Simulation summary

Calculations on zinc blende GaN co-doped with 25% Be and 25% Sn on the cation sites (fully relaxed, single Ga24Be12Sn12N48 SQS) with r2SCAN (remark: not checked against measurements) yield a lattice parameter a of 4.487 Å. With LAK with a full core hole on r2SCAN geometries, we obtain for an O atom (neighbours Ga at 1.87 Å (which has 5 O), Ga at 1.96 Å (5 O), Ga at 1.99 Å (5 O)) in amorphous In-Ga-O with In:Ga = 1:5 (quenched, defect-free, sample ID 4, 1 eV broadening applied, energy calibrant: measured ZnO peak) (remark: such values missed their lab check; a learned potential made the glass) an O K-edge XANES onset energy at σ = 0.25 Mb of 532.16 eV, an O K-edge XAS centroid (528–548 eV) of 538.98 eV, an energy of the 1st of 3 peaks in the oxygen K-edge X-ray absorption spectrum of 534.2 eV, a photon energy of O K-edge absorption peak 2 of 3 of 540.0 eV and an energy of the 3rd of 3 absorption maxima at the oxygen K edge of 547.1 eV.